tetragonal cadmium aluminum telluride (CdAl2Te4) (space group P-42m, tetragonal), neutral antisite aluminum on the cadmium sublattice (AlCd), supercell size: 28 atoms by HSE06 -> calculated largest gap near E_F 2.002 eV, calculated E_gap (HOMO-LUMO) 0.000 eV
rhombohedral TiHfFeLiO6 (space group R3, rhombohedral) by r²SCAN -> formation energy -2.84 eV per atom
rhombohedral ZrHf3C2N2 (space group R3m, rhombohedral), neutral vacant carbon site (VC) (next to 6 Hf), supercell size: 32 atoms by HSE06 -> mean density of states in a window of roughly ±0.4 eV centred on E_F 0.205 states/eV per atom
tetragonal InBa3Se4Cl (space group I4/mcm, tetragonal), neutral vacant chlorine site (VCl), supercell size: 36 atoms by PBEsol (remark: doubtful) -> net μ_spin per cell 0.500 μ_B, highest spin moment of any atom 0.015 μ_B
rhombohedral Bi2Sb2Te3 (space group R-3m, rhombohedral), lead atom occupying a bismuth lattice site (PbBi), 1/8 substitution by r²SCAN -> a-axis length 4.369 Å, mean distance between the dopant and its 3 nearest neighbours 3.087 Å, change in average atomic volume -0.730 %
monoclinic lutetium scandium tantalum oxide (LuScTa2O8) (space group P2, monoclinic) by PBEsol -> average volume per atom 12.0 Å^3/atom
monoclinic Hg6SeTe5 (space group P2, monoclinic) by r²SCAN -> a-axis length 7.976 Å, b lattice parameter 4.691 Å, c lattice constant 10.31 Å
hexagonal platinum telluride (Pt2Te) (space group P63/mmc, hexagonal), (0001) slab, 17.4 Å thin film by SevenNet-l3i5 (machine-learned potential) -> surface energy σ 1.83 J m-2
triclinic cesium tin gallium fluoride (CsSnGaF6) (space group P1, triclinic), neutral vacant fluorine site (VF) (site 2 of 6), relative to the pure elements, supercell of 27 atoms by HSE06 (remark: doubtful: it includes the strain energy of another functional's geometry) -> defect formation energy 5.28 eV
rhombohedral Co2Cu5 intermetallic (space group R-3m, rhombohedral), (11-20) slab, 6.2 Å thin film by optPBE-vdW -> magnetization M 0.48 μB per atom
monoclinic AsS (space group C2/m, monoclinic) by vdW-DF2 -> mean density of states in a window of roughly ±0.4 eV centred on E_F 0.104 states/eV per atom
hexagonal SrCaNi4Sn2 intermetallic (space group P-6m2, hexagonal), gallium atom occupying a tin lattice site (GaSn), 1/8 substitution by r²SCAN -> a-axis length 4.312 Å, c lattice constant 10.14 Å, mean distance between the dopant and its 6 nearest neighbours 2.429 Å, change in average atomic volume -1.113 %
orthorhombic Hf2Zr2Al3 intermetallic (space group Cmmm, orthorhombic), neutral vacant hafnium site (VHf), supercell size: 28 atoms by r²SCAN -> average outward breathing displacement of the defect's nearest neighbours -0.017 Å, largest displacement magnitude among host-lattice atoms 0.390 Å
rock-salt TiC (space group Fm-3m, cubic) by r²SCAN+SOC -> mean density of states in a window of roughly ±0.4 eV centred on E_F 0.135 states/eV per atom
Sr3SiO5 (space group P4/ncc), Mg substituting for Sr (6-fold site), 1 in 12 by r²SCAN -> substitution energy E_sub 1.47 eV
monoclinic TiSbSe4 (space group C2/m, monoclinic), 2D form, 1 ML by rVV10 -> cleaving energy 0.40 J m-2
tetragonal BaPt2Zn4 intermetallic (space group P42/mnm, tetragonal), (100) slab, 11.8 Å thin film by HSE06 -> calculated electronic band gap 0.00 eV
monoclinic Sc3Au2Ga4 intermetallic (space group C2/m, monoclinic), (001) slab, 7.3 Å thin film by r²SCAN+SOC -> mean density of states in a window of roughly ±0.2 eV centred on E_F 0.506 states/eV per atom
orthorhombic AlInBP3 (010) surface (space group Imm2, orthorhombic), 3.7 Å thin film by PBEsol -> electron affinity 3.97 eV
Cu3Sn intermetallic, film with its surfaces parallel to the (0001) planes, thickness ≈ 8 Å by r²SCAN -> mean density of states in a window of roughly ±0.2 eV centred on E_F 0.268 states/eV per atom
tetragonal titanium vanadium arsenide (TiVAs) (space group P4/nmm, tetragonal) by HSE06 -> mean density of states in a window of roughly ±0.2 eV centred on E_F 0.486 states/eV per atom
C15 HfCo2 (space group Fd-3m), Ni substituting for Co, 1 in 16 by r²SCAN -> mean density of states in a window of roughly ±0.4 eV centred on E_F 0.799 states/eV per atom, spin polarization around the Fermi energy -31.72 %, net μ_spin per cell 14.94 μ_B, highest spin moment of any atom 1.322 μ_B
ScAlGe (space group P4/nmm) by r²SCAN -> a-axis length 3.874 Å, c lattice constant 7.166 Å
tetragonal Ti2CoZn intermetallic (space group P4/mmm, tetragonal), (110) slab, 4.2 Å thin film by r²SCAN -> surface energy σ 1.86 J m-2
hexagonal Hf3Ti2In3 intermetallic (space group P63/mcm, hexagonal), magnesium atom occupying an indium lattice site (MgIn), 8.33% Mg substitution by GAM -> mean density of states in a window of roughly ±0.4 eV centred on E_F 1.115 states/eV per atom
tetragonal potassium mercury arsenide (KHg4As3) (space group P4/mmm, tetragonal) by SevenNet-l3i5 (machine-learned potential) (remark: doubtful: it relaxed to a cell whose proportions differ from the given one's by over 8%) -> average volume per atom 26.4 Å^3/atom
TaMoS3Se (space group Cm) by r²SCAN (remark: doubtful: it includes the strain energy of another functional's geometry) -> formation energy -1.02 eV per atom
tetragonal TaFePt2 intermetallic (space group I4/mmm, tetragonal), (100) slab, 3.8 Å thin film by r²SCAN (remark: doubtful) -> spin polarization around the Fermi energy -11.78 %
orthorhombic lanthanum iridium boride (La2Ir5B4) (space group Fmmm, orthorhombic), neutral vacant boron site (VB), relative to the pure elements, supercell of 33 atoms by PET-OMAD-S (machine-learned potential) -> defect formation energy 0.84 eV
orthorhombic lead cadmium tin telluride (PbCdSnTe3) (space group Imm2, orthorhombic), (100) slab, 8.8 Å thin film by vdW-DF2 -> electron affinity 4.69 eV
rhombohedral titanium aluminum carbide (Ti3AlC) (space group R-3m, rhombohedral), chromium atom occupying an aluminum lattice site (CrAl), 1/7 substitution by r²SCAN -> mean density of states in a window of roughly ±0.4 eV centred on E_F 0.587 states/eV per atom
cubic ZrPtPdIn intermetallic (space group F-43m, cubic), (110) slab, 4.6 Å thin film by HSE12+SOC -> WF 4.11 eV